Calculated properties

HSE06 run on SnO, two-dimensional crystal finished: calculated bandgap = 3.98 eV
HSE06 run on antifluorite Li2Se (space group Fm-3m) finished: calculated bandgap = 4.31 eV